Calculated properties

We ran r2SCAN on a near-interface V_O–N complex for SiO$_2$ on polar-face 4H-SiC (0.7 Å into the amorphous SiO2 from interface 2, the C face, (000-1), of 4H-SiC against SiO2) (remark: one site in one model; not checked against measurements) and found that its passivation reaction energy E$_r$ w.r.t. N$_2$ molecules, with the Fermi energy at the centre of the 4H-SiC band gap (negative values exothermic) is 0.29 eV and its energy of passivation by NH$_3$ with release of 3/2 H$_2$ (exothermic if negative), Fermi level at mid-gap of 4H-SiC is 1.28 eV. When missing O atom with N added, near the boundary of amorphous La$_2$O$_3$ on amorphous HfO$_2$ (0.5 Å into the amorphous HfO2 from interface 1) is calculated with HSE06 (remark: one site in one model; a lower structure may be missing; not checked against measurements), the passivation energy with respect to molecular N$_2$ for E$_F$ at midgap of amorphous La$_2$O$_3$ (exothermic < 0) is 0.55 eV and the reaction energy for passivating the defect with NH$_3$ and liberating 3/2 H$_2$, Fermi level at the middle of the amorphous La$_2$O$_3$ band gap (exothermic negative) is 1.66 eV. When a V_O–N complex near the a-Al$_2$O$_3$/1L-MoS$_2$ interface (1.5 Å into the amorphous Al2O3 from interface 1) is calculated with r2SCAN+rVV10 (remark: one site in one model; includes a wider rearrangement of the stack; a lower structure may be missing; not checked against measurements), the reaction energy for passivation exchanging atoms with gas-phase N$_2$, Fermi level at mid-gap of monolayer MoS$_2$, exothermic negative is 2.17 eV and the passivation reaction energy (negative if exothermic) from NH3, releasing 3/2 H2 (Fermi level at mid-gap of monolayer MoS2) is 3.17 eV.